Calculated properties

[Stillinger-Weber (force field)] Hg₃ZnSSe₃ [R3m]: Hill-averaged shear modulus G_H = 22.17 GPa, VRH Young's modulus = 59.14 GPa, c11 = 89.41 GPa, c12 = 43.58 GPa, c13 = 42.58 GPa, c33 = 97.81 GPa